Computed values

the first intermediate in the aqueous cleavage of the B-N bond of B(NH2)2-NHB(NH2)2 (a cluster model of boron nitride) by HF with H3O⁺, 3 further explicit waters, etchant at 1 mol/L, its parts already together, associative path; at this point: adduct / ωB97M-V/SMD//B3LYP-D4 / Wiberg bond index of the B–N bond to the leaving group 0.82 / IAO atomic charge at the B centre 0.86 e / leaving-nitrogen IAO charge -0.86 e / B-F Wiberg bond order (new bond) 0.69
third intermediate in the aqueous cleavage of the B-N bond of B(NH2)2-NHB(NH2)2 (a cluster model of boron nitride) by HF, 3 further explicit waters, etchant at 1 mol/L, associative path; at this point: adduct / ωB97M-V/SMD//B3LYP-D4 / Wiberg bond index of the B–N bond to the leaving group 0.62 / IAO atomic charge at the B centre 0.84 e / leaving-nitrogen IAO charge -0.71 e / B-F Wiberg bond order (new bond) 0.68